First-principles data

When hexagonal Ga2 U1 [#191] is calculated with DFT (r2SCAN), the density is 9.82 g/cm³, the atomization energy per atom is 4.10 eV atom⁻¹ and the N(E$_F$) is 0.637 per eV per atom. In experiments on it, the density is 10.3 g/cm³ (AlB2 type, 298 K, X-ray density, X-ray diffraction).

When tetragonal Co2 Eu1 P2 [#139] is calculated with DFT (r2SCAN), the density is 7.15 g/cm³, the atomization energy per atom is 4.59 eV atom⁻¹ and the N(E$_F$) is 0.63 per eV per atom.

When MgMnNi2Sb2 [I-42d] is calculated with DFT (r2SCAN), the density is 6.88 g/cm³, the E$_{hull}$ (compound itself excluded from the hull) is 13 meV atom⁻¹, the atomization energy per atom is 3.62 eV atom⁻¹ and the N(E$_F$) is 0.43 per eV per atom.

We ran DFT (r2SCAN) on Mn3Pt [P-4m2] and found that its density is 10.25 g/cm³, its E$_{hull}$ (compound itself excluded from the hull) is -88 meV atom⁻¹, its atomization energy per atom is 4.31 eV atom⁻¹ and its N(E$_F$) is 0.59 per eV per atom.

We ran DFT (r2SCAN) on tetragonal Ag5 Ca9 Si4 [#123] and found that its density is 3.28 g/cm³, its atomization energy per atom is 3.18 eV atom⁻¹ and its N(E$_F$) is 0.636 per eV per atom.

When CaTcO3 [Pnma] is calculated with DFT (r2SCAN), the density is 5.33 g/cm³, the E$_{hull}$ (compound itself excluded from the hull) is -56 meV atom⁻¹ and the atomization energy per atom is 5.81 eV atom⁻¹.

We ran r²SCAN+rVV10 on triclinic Al1 Cl7 Ru1 [#2] and found that its density is 2.90 g/cm³, its E$_{hull}$ (compound itself excluded from the hull) is 52 meV atom⁻¹ and its atomization energy per atom is 3.39 eV atom⁻¹.

When orthorhombic Ge2 N2 O1 [#36] is calculated with DFT (r2SCAN), the density is 4.55 g/cm³, the E$_{hull}$ (compound itself excluded from the hull) is 4 meV atom⁻¹ and the atomization energy per atom is 4.69 eV atom⁻¹.